DFT results

formula; symmetry; system; theory; remark; result
InSb-IV; Cmcm; Pb at the In position (site 1 of 2), 1 out of 12; r2SCAN meta-GGA; doubtful; D(E) averaged from about 0.4 eV below to about 0.4 eV above EF 0.313 states/eV per atom
Cr3Si-type SnMo₃; -; La at the Mo position, with 4.17% lanthanum; GGA-PBEsol; -; D(E) averaged from about 0.4 eV below to about 0.4 eV above EF 0.587 states/eV per atom
ordered Sn₀.₅Ge₀.₂₅Si₀.₂₅; Cm; -; r2SCAN+SOC; -; D(E) averaged from about 0.4 eV below to about 0.4 eV above EF 0.048 states/eV per atom
ZnIrY; P31m; Gd at the Y position, 1 out of 9; GGA-PBEsol; -; "D(E) averaged from about 0.4 eV below to about 0.4 eV above EF 0.478 states/eV per atom; electron spin polarization in an energy window around EF -0.31 %; total magnetization of the cell 7.045 Bohr magnetons; largest single-site spin moment (m_max) 6.955 Bohr magnetons"
Al₃ZnMg₃Ge₂; P31m; neutral native Mg interstitial, cell size N_atoms = 27; HISS; -; D(E) averaged from about 0.4 eV below to about 0.4 eV above EF 0.275 states/eV per atom
HfPd₅CoGe₄; Amm2; -; AM05; -; D(E) averaged from about 0.4 eV below to about 0.4 eV above EF 0.458 states/eV per atom
In₃Ag₈Sr₃; C2/m; neutral In-on-Ag antisite defect (6-fold site), cell size N_atoms = 28; r2SCAN+SOC; -; D(E) averaged from about 0.4 eV below to about 0.4 eV above EF 0.420 states/eV per atom
CoRbCl₃; P6₃/mmc; Bi at the Co position, 1 out of 6; HSE06 hybrid DFT; -; "D(E) averaged from about 0.4 eV below to about 0.4 eV above EF 0.089 states/eV per atom; electron spin polarization in an energy window around EF -100 %; total magnetization of the cell 14 Bohr magnetons; largest single-site spin moment (m_max) 2.634 Bohr magnetons"
ZnRhSr₂; R3m; -; GGA-PBEsol; -; D(E) averaged from about 0.4 eV below to about 0.4 eV above EF 0.599 states/eV per atom
CuY₃O; Cmcm; -; DFT-LDA; -; D(E) averaged from about 0.4 eV below to about 0.4 eV above EF 0.786 states/eV per atom
A15 SnTa₃; -; -; vdW-DF-cx; doubtful: the average over energy may be far from the value at the Fermi level itself, and can even change the other way; D(E) averaged from about 0.4 eV below to about 0.4 eV above EF 1.022 states/eV per atom
Mn₂Cr₃V₃; Pmmm; Sn at the Cr position (next to 2 Cr and 6 V), 1 out of 12; r2SCAN meta-GGA; -; D(E) averaged from about 0.4 eV below to about 0.4 eV above EF 0.552 states/eV per atom